Calculated properties

HSE06 run on 4H-SiC, pair made of carbon on the silicon site and magnesium incorporated on the silicon sublattice, 4H polytype, charge 0, spin 1, on the hexagonal site of Si and the quasi-cubic site of Si, about C1 symmetry, nucleus: Si with 4 C at 1.86 to 1.89 Å, 1.86 Å from the atom with the most spin (remark: the ground state is unsure; the isotropic part lacks core polarization) finished: principal ²⁹Si hyperfine value (smallest in size) = 16.0 MHz, principal ²⁹Si hyperfine value (middle in size) = 16.0 MHz, principal ²⁹Si hyperfine value (largest in size) = 17.1 MHz